DFT results

When NpNi2Tl2S4 (C2/m, #12) is calculated with r2SCAN shifted to the HSE06 gap, the refractive index at 589 nm (at 43° from b) is 3.46, the refractive index at 589 nm (at 47° from c) is 3.49 and the refractive index at 589 nm (at 19° from a) is 4.31.
We ran r2SCAN+U+rVV10 shifted to the HSE06 gap on C14H20MnN2O14 (P-1, #2) and found that its refractive index at 589 nm (nearly perpendicular to the ac plane) is 1.49, its refractive index at 589 nm (at 42° from a) is 1.86 and its refractive index at 589 nm (at 44° from c) is 1.95.
When InSe3 (P1) is calculated with r2SCAN+rVV10 shifted to the HSE06 gap, the refractive index at 589 nm (nearly perpendicular to the bc plane) is 2.97, the refractive index at 589 nm (at 38° from b) is 3.34 and the refractive index at 589 nm (at 16° from c) is 3.61.
We ran r2SCAN shifted to the HSE06 gap+SOC on IrSeBr (P3m1) and found that its refractive index at 589 nm (across c) is 3.86 and its refractive index at 589 nm (along c) is 3.25.
We ran r2SCAN+U shifted to the HSE06 gap on Mn2NaAsO6 (R3, #146) and found that its refractive index at 589 nm (across c) is 2.73 and its refractive index at 589 nm (along c) is 2.53.
We ran r2SCAN+U shifted to the HSE06 gap on Mn3SnO6 (Pc) and found that its refractive index at 589 nm (nearly perpendicular to the ab plane) is 2.19, its refractive index at 589 nm (at 8° from a) is 2.72 and its refractive index at 589 nm (along b) is 3.18.
We ran r2SCAN shifted to the HSE06 gap on Cu3NaRb4F12 (I4/mmm, #139) and found that its refractive index at 589 nm (across c) is 0.82 and its refractive index at 589 nm (along c) is 1.80.
When Na2Tl2Se3 (C2/m) is calculated with r2SCAN+rVV10 shifted to the HSE06 gap, the refractive index at 589 nm (at 52° from c) is 0.84, the refractive index at 589 nm (at 36° from a) is 2.67 and the refractive index at 589 nm (along b) is 2.78.
We ran r2SCAN+rVV10 shifted to the HSE06 gap on ZrHI3 (Ima2, #46) and found that its refractive index at 589 nm (along a) is 2.05, its refractive index at 589 nm (along b) is 2.39 and its refractive index at 589 nm (along c) is 2.17.
We ran r2SCAN shifted to the HSE06 gap on Ho2CuB8O16 (Pbam) and found that its refractive index at 589 nm (along a) is 1.62, its refractive index at 589 nm (along b) is 1.70 and its refractive index at 589 nm (along c) is 1.69.
We ran r2SCAN+rVV10 shifted to the HSE06 gap on InTeO3Cl (P21/c, #14) and found that its refractive index at 589 nm (perpendicular to the bc plane) is 2.01, its refractive index at 589 nm (along b) is 2.01 and its refractive index at 589 nm (along c) is 2.18.
When SbTeAt (P3m1, #156) is calculated with r2SCAN+rVV10 shifted to the HSE06 gap, the refractive index at 589 nm (across c) is 5.30 and the refractive index at 589 nm (along c) is 5.05.
We ran r2SCAN shifted to the HSE06 gap on Lu2S3 (Pnma) and found that its refractive index at 589 nm (along a) is 2.94, its refractive index at 589 nm (along b) is 2.91 and its refractive index at 589 nm (along c) is 3.03.
When CaAl2Te4 (I422) is calculated with r2SCAN+rVV10 shifted to the HSE06 gap, the refractive index at 589 nm (across c) is 2.87 and the refractive index at 589 nm (along c) is 3.15.
When Ni3TiSn2P6O24 (R3, #146) is calculated with r2SCAN+U shifted to the HSE06 gap, the refractive index at 589 nm (across c) is 1.79 and the refractive index at 589 nm (along c) is 1.86.
We ran r2SCAN shifted to the HSE06 gap on Rb2LiAuH4 (Fddd) and found that its refractive index at 589 nm (along a) is 2.13, its refractive index at 589 nm (along b) is 1.98 and its refractive index at 589 nm (along c) is 1.93.
When KPrSiSe4 (P21) is calculated with r2SCAN+rVV10 shifted to the HSE06 gap, the refractive index at 589 nm (nearly perpendicular to the ab plane) is 2.39, the refractive index at 589 nm (along b) is 2.46 and the refractive index at 589 nm (at 7° from a) is 2.51.
We ran r2SCAN+rVV10 shifted to the HSE06 gap on C17H20Br2O (P21, #4) and found that its refractive index at 589 nm (along b) is 1.67, its refractive index at 589 nm (at 7° from c) is 1.77 and its refractive index at 589 nm (nearly perpendicular to the bc plane) is 1.83.
We ran r2SCAN+U shifted to the HSE06 gap on MnCr2Ti3P6O24 (P1, #1) and found that its refractive index at 589 nm (at 57° from a) is 1.50, its refractive index at 589 nm (at 15° from b) is 1.82 and its refractive index at 589 nm (at 27° from c) is 1.84.
When Y2PmK3Se6 (C2/m, #12) is calculated with r2SCAN+rVV10 shifted to the HSE06 gap, the refractive index at 589 nm (perpendicular to the ab plane) is 2.30, the refractive index at 589 nm (along b) is 2.47 and the refractive index at 589 nm (along a) is 2.47.
We ran r2SCAN shifted to the HSE06 gap on rubidium tetracyanoplatinate(II) (Imma, #74) and found that its refractive index at 589 nm (along a) is 1.64, its refractive index at 589 nm (along b) is 1.79 and its refractive index at 589 nm (along c) is 1.79.
We ran r2SCAN shifted to the HSE06 gap on ZnCa2SrO4 (Cmcm, #63) and found that its refractive index at 589 nm (along a) is 1.90, its refractive index at 589 nm (along b) is 1.89 and its refractive index at 589 nm (along c) is 1.87.
When GeF2 (Pnma) is calculated with r2SCAN+rVV10 shifted to the HSE06 gap, the refractive index at 589 nm (along a) is 1.78, the refractive index at 589 nm (along b) is 1.82 and the refractive index at 589 nm (along c) is 1.72.
We ran r2SCAN shifted to the HSE06 gap on ordered Mg0.75Cd0.25O (Pmmm, #47) and found that its refractive index at 589 nm (along a) is 1.84, its refractive index at 589 nm (along b) is 1.88 and its refractive index at 589 nm (along c) is 1.87.
When EuO2 (C2/m, #12) is calculated with r2SCAN shifted to the HSE06 gap, the refractive index at 589 nm (along b) is 2.03, the refractive index at 589 nm (along c) is 2.12 and the refractive index at 589 nm (perpendicular to the bc plane) is 2.16.
When RbPb2P5O15 (Pc) is calculated with r2SCAN shifted to the HSE06 gap+SOC, the refractive index at 589 nm (along a) is 1.73, the refractive index at 589 nm (along b) is 1.75 and the refractive index at 589 nm (perpendicular to the ab plane) is 1.75.
When Sb2TeSe2 (Pnma, #62) is calculated with r2SCAN shifted to the HSE06 gap+SOC, the refractive index at 589 nm (along a) is 4.53, the refractive index at 589 nm (along b) is 2.88 and the refractive index at 589 nm (along c) is 4.61.
When CrVP4O14 (P1, #1) is calculated with r2SCAN+U shifted to the HSE06 gap, the refractive index at 589 nm (at 51° from c) is 2.30, the refractive index at 589 nm (at 33° from a) is 2.37 and the refractive index at 589 nm (at 40° from c) is 2.68.
We ran r2SCAN+U shifted to the HSE06 gap on Ce2NCl3 (Ibam, #72) and found that its refractive index at 589 nm (along a) is 1.98, its refractive index at 589 nm (along b) is 1.98 and its refractive index at 589 nm (along c) is 2.02.
When AgZnCo2F8 (Cmmm) is calculated with r2SCAN+U shifted to the HSE06 gap, the refractive index at 589 nm (along a) is 1.35, the refractive index at 589 nm (along b) is 2.35 and the refractive index at 589 nm (along c) is 1.29.
We ran r2SCAN shifted to the HSE06 gap+SOC on AcTeF (P63/mmc, #194) and found that its refractive index at 589 nm (across c) is 2.59 and its refractive index at 589 nm (along c) is 2.80.
When PaCs2IBr5 (I4mm, #107) is calculated with r2SCAN+rVV10 shifted to the HSE06 gap, the refractive index at 589 nm (across c) is 1.80 and the refractive index at 589 nm (along c) is 1.82.